{"formula": "CaV4O10", "sg": "Pmm2", "xc": "r²SCAN+U", "upper limit of the phonon spectrum [cm^-1]": 1099, "highest LO phonon frequency at Γ [cm^-1]": 1088, "phonon band center [cm^-1]": 407, "Debye temperature θ_D from the average phonon frequency [K]": 780, "widest phononic band gap [cm^-1]": 45, "zero-point energy (ZPE) [meV/atom]": 75.6}
{"formula": "KSb4F13", "sg": "I4/m", "case": "electrons", "xc": "HSE06 + spin-orbit coupling", "thermopower at 900 K for a doping level of 1e+18 cm⁻³ [μV/K]": -742, "thermopower at 900 K for a doping level of 1e+19 cm⁻³ [μV/K]": -543, "thermopower at 900 K for a doping level of 1e+20 cm⁻³ [μV/K]": -345, "thermopower at 900 K for a doping level of 1e+21 cm⁻³ [μV/K]": -152}
{"formula": "AcHS", "sg": "P63/mmc", "case": "calculated at 600 K", "xc": "DFT (r2SCAN)", "κ_L along a in a single 100 nm grain [W/m·K]": 3.0, "lattice thermal conductivity along the b axis within a single 100 nm grain [W/m·K]": 3.0, "single-grain lattice thermal conductivity κ_l (c axis, 100 nm grain) [W/m·K]": 2.2}
{"formula": "γ-gallium(II) selenide", "xc": "r²SCAN+rVV10", "average on-site force constant of Ga [N/m]": 152, "average on-site force constant of Se [N/m]": 134}
{"formula": "Mg3HgS4", "sg": "P-43m", "case": "electrons", "xc": "r²SCAN + spin-orbit coupling", "largest ratio of power factor to scattering time at 300 K [×10¹⁰ W/(m K² s)]": 2.0, "largest ratio of power factor to scattering time at 600 K [×10¹⁰ W/(m K² s)]": 5.4, "largest ratio of power factor to scattering time at 900 K [×10¹⁰ W/(m K² s)]": 12}
{"formula": "BaV3(BO3)4", "sg": "P1", "xc": "PBEsol+U", "remark": "signs depend on the cell's orientation", "piezoelectric constant d31 [pC/N]": 0.6, "piezoelectric constant d32 [pC/N]": 0.0, "piezoelectric constant d33 [pC/N]": -3.8, "piezoelectric constant d34 [pC/N]": 7.7, "piezoelectric constant d35 [pC/N]": -10.4, "piezoelectric constant d36 [pC/N]": -3.1}
{"formula": "YMoN3", "sg": "Pmc21", "xc": "DFT (r2SCAN)", "single-axis rms displacement u_rms (Y, 0 K) [Å]": 0.036, "single-axis rms displacement u_rms (Mo, 0 K) [Å]": 0.032, "single-axis rms displacement u_rms (N, 0 K) [Å]": 0.057}
{"formula": "Al2CS", "sg": "P-4m2", "case": "calculated at 300 K", "xc": "DFT (r2SCAN)", "a-axis lattice thermal conductivity [W/m·K]": 110, "b-axis lattice thermal conductivity [W/m·K]": 110, "phonon thermal conductivity parallel to c [W/m·K]": 67}